DFT results

r2SCAN+U+rVV10 run on K2NaVBr6 (space group Fm-3m, #225) finished: net moment = 0.00 μB/atom
r²SCAN run on Ce2W2N5H (space group Amm2, #38) finished: net moment = 0.17 μB/atom
r²SCAN run on Sc2Co3Si5 (space group C2/c, #15) finished: net moment = 0.00 μB/atom
r2SCAN+U run on AgNi2AuO4 (space group P-6m2, #187) finished: net moment = 0.26 μB/atom
r2SCAN+rVV10 run on CeIBr (space group P63/mmc, #194) finished: net moment = 0.00 μB/atom
r2SCAN+rVV10 run on NaPaPuS4 (space group Imma, #74) finished: net moment = 0.86 μB/atom
r²SCAN run on LaGdTl6 (space group P4/mmm, #123) finished: net moment = 0.00 μB/atom
r²SCAN run on Hf6Co2Pt (space group Immm) finished: net moment = 0.00 μB/atom
r²SCAN run on Ba5Mg4Ga4 (space group I4/m, #87) finished: net moment = 0.10 μB/atom
r²SCAN run on Sc6Ga2O (space group Fm-3m, #225) finished: net moment = 0.41 μB/atom
r²SCAN run on SrCo6As4 (space group P-6m2, #187) finished: net moment = 0.00 μB/atom
r²SCAN run on CsMnCr(CN)6 (space group F-43m, #216) finished: net moment = 0.13 μB/atom
r2SCAN+rVV10 run on C10H10Cu3N4O12 (space group P21/c, #14) finished: net moment = 0.03 μB/atom
r²SCAN run on VPdAl2 (space group P4/mmm, #123) finished: net moment = 0.00 μB/atom
r2SCAN+U run on MnTaO4 (space group C2/m, #12) finished: net moment = 0.00 μB/atom
r2SCAN+rVV10 run on C18H12CoN2S2 (space group P21/c) finished: net moment = 0.00 μB/atom
r2SCAN+U+rVV10 run on Pb3VBr2Cl6 (space group C2/m, #12) finished: net moment = 0.00 μB/atom
r²SCAN run on LaCoGe2 (space group Cmmm) finished: net moment = 0.00 μB/atom
r2SCAN+rVV10 run on LiUI4Cl2 (space group C2, #5) finished: net moment = 0.00 μB/atom
r²SCAN run on La4RuAl (space group C2/c, #15) finished: net moment = 0.08 μB/atom
r²SCAN run on NiIr5 (space group Pmmn, #59) finished: net moment = 0.00 μB/atom
r2SCAN+U+rVV10 run on Cs2AgCrCl6 (space group Fm-3m) finished: net moment = 0.00 μB/atom
r2SCAN+rVV10 run on Ba2FeSbSe5 (space group Pnma, #62) finished: net moment = 0.00 μB/atom
r2SCAN+U run on lithium cobalt arsenate (space group Pnma, #62) finished: net moment = 0.00 μB/atom